DFT results

[DFT (r2SCAN)] 4H-silicon carbide, W substitutional on C, 4H, C(h) site, q = +2, W off-site in an interstitial-vacancy-like geometry: on-site IFC of W (softest axis) = 23.4 eV/Å², intermediate principal value of the onsite force-constant tensor Φ_ii of the tungsten atom = 38.7 eV/Å², maximum principal value of the onsite force-constant tensor Φ_ii of the tungsten atom = 40.6 eV/Å²
[DFT (r2SCAN)] aluminum nitride, W substitutional on Al, defect charge +2, spin magnetic moment 1 μ_B (remark: the force constants are rough): on-site IFC of W (softest axis) = 25.0 eV/Å², intermediate principal value of the onsite force-constant tensor Φ_ii of the tungsten atom = 33.8 eV/Å², maximum principal value of the onsite force-constant tensor Φ_ii of the tungsten atom = 38.4 eV/Å²